DFT results

compound  space group  system  measured  method  remark  result
AlCoY2  P4/mmm  -  -  r2SCAN-L  doubtful: it includes the strain energy of another functional's geometry  ΔHf -0.4 eV atom⁻¹
Sn2TaSe6  -  neutral selenium monovacancy (next to 1 Sn and 2 Ta) in a sheet, 27-atom supercell  -  DFT-PBEsol  -  E_vac − EF 4.9 eV
Mo11V  -  slab cut parallel to the (001) plane, ~13 Å thick ({110} of the parent cubic lattice), outermost Mo replaced by W  -  DFT-PBEsol  -  calculated energy gap 0.0 eV
MnCo2Ge  Fm-3m  Cd substituting for Mn, 12.5% Cd  -  DFT-r2SCAN  -  electronic DOS in a window of about ±0.4 eV centered on the Fermi energy 0.455 states/eV per atom; DOS spin polarization near EF 31.99 %; net spin magnetic moment per cell 35.72 Bohr magnetons; largest atomic spin magnetic moment 3.282 Bohr magnetons
Bi5SbTe9  P3m1  neutral Sb interstitial, 45-atom cell  -  r2SCAN+D3(BJ)  -  calculated largest gap near EF 0.391 eV; calculated energy separation between the highest filled and lowest empty states 0.000 eV
YCu3Al2  P6/mmm  neutral Cu-on-Al antisite, 36-atom cell  -  DFT-HSE06  -  electronic DOS in a window of about ±0.4 eV centered on the Fermi energy 0.377 states/eV per atom
NiPd2Ti5Si8  Pm  -  -  DFT (LDA)  -  electronic DOS in a window of about ±0.4 eV centered on the Fermi energy 0.479 states/eV per atom
MoP  P-6m2  -  -  HSEsol  -  electronic DOS in a window of about ±0.4 eV centered on the Fermi energy 0.294 states/eV per atom
CoNiInSb  P21  (001) surface, 15.3 Å film  -  HSE12s+SOC  -  electronic DOS in a window of about ±0.2 eV centered on the Fermi energy 0.317 states/eV per atom
Sn4Au5(001) slab  I4/m  8.1 Å thick layer  -  DFT-PBEsol  doubtful  electronic DOS in a window of about ±0.2 eV centered on the Fermi energy 0.408 states/eV per atom
CrPdO4(110) slab  I41md  6.7 Å thick layer  -  MGGAC  -  largest atomic spin magnetic moment 2.001 Bohr magnetons
Mo2S2SeTe  -  arsenic incorporated on the sulfur sublattice (site 2 of 2) in a sheet, x_As = 12.5%  -  HISS  doubtful  ionization potential (IP) 5.6 eV
BaGeAs2O8  C2/m  neutral O vacancy (site 1 of 3), 36-atom cell, from the pure elements  -  DFT-r2SCAN  doubtful: two programs disagree under PBEsol  ΔEf 2.4 eV
Sc4ZrRh  C2/m  -  -  PET-OMat-S (machine-learned potential)  without LO-TO splitting  ω_max(Γ) 254 1/cm
Bi6AuPd3Sb2  R-3  -  -  DFT-HSE06  doubtful: it includes the strain energy of another functional's geometry  ΔHf -0.2 eV atom⁻¹
zinc diarsenide (ZnAs2)  P21/c  (001) slab, 11.7 Å thick layer  bulk ZnAs2 (P21/c): band gap = 0.9 eV (298 K)  DFT-r2SCAN  -  calculated minimum direct energy gap 0.351 eV